- Heusler MnCo2Ge: PBEsol unit-cell parameter a 5.668 angstrom, density 8.954 g cm⁻³, average nearest-neighbour interatomic distance 2.454 angstrom [experiment: a = 5.74 Å (L2_1 Heusler)]
- monoclinic YAl2BN4 (Cm), under 6 GPa pressure: r2SCAN unit-cell parameter a 10.93 angstrom, cell length b 2.946 angstrom, cell parameter along the c axis 4.745 angstrom, density 4.572 g cm⁻³, average nearest-neighbour interatomic distance 1.795 angstrom, mean distance d_avg of the 3 nearest atoms from the Y site 2.277 angstrom
- orthorhombic MnFeCoNi (Pmm2): PBEsol unit-cell parameter a 2.437 angstrom, cell length b 3.474 angstrom, cell parameter along the c axis 4.886 angstrom, density 9.168 g cm⁻³, average nearest-neighbour interatomic distance 2.396 angstrom
- orthorhombic ordered Hf0.25Zr0.75O2 (Amm2), (001)-plane biaxial strain: -2%: r2SCAN unit-cell parameter a 3.521 angstrom, cell length b 7.040 angstrom, cell parameter along the c axis 10.53 angstrom, density 7.384 g cm⁻³, average nearest-neighbour interatomic distance 2.048 angstrom, shortest center-to-vertex distance in the Zr coordination polyhedron 2.052 angstrom
- tetragonal MoTiTe4 (P4/mmm), (001)-plane biaxial strain: -0.75%: PBEsol unit-cell parameter a 4.703 angstrom, cell parameter along the c axis 6.729 angstrom, density 7.300 g cm⁻³, average nearest-neighbour interatomic distance 2.878 angstrom, shortest center-to-vertex distance in the Ti coordination polyhedron 2.912 angstrom, d_max from Ti to its first coordination shell 2.912 angstrom
- In3GaP4 (R3m): PBEsol unit-cell parameter a 4.080 angstrom, cell parameter along the c axis 40.07 angstrom, density 4.641 g cm⁻³, average nearest-neighbour interatomic distance 2.470 angstrom, shortest center-to-vertex distance in the P coordination polyhedron 2.353 angstrom, d_max from P to its first coordination shell 2.550 angstrom
- trigonal NbMoN2 (P-3m1): PBE unit-cell parameter a 2.891 angstrom, cell parameter along the c axis 5.755 angstrom, density 8.647 g cm⁻³, average nearest-neighbour interatomic distance 2.196 angstrom, shortest center-to-vertex distance in the Nb coordination polyhedron 2.220 angstrom, d_max from Nb to its first coordination shell 2.220 angstrom
- CoNiGeSi (P21), -0.5% biaxial strain in the (100) plane: PBE unit-cell parameter a 4.588 angstrom, cell length b 4.566 angstrom, cell parameter along the c axis 4.562 angstrom, density 7.589 g cm⁻³, average nearest-neighbour interatomic distance 2.357 angstrom, shortest center-to-vertex distance in the Ge coordination polyhedron 2.408 angstrom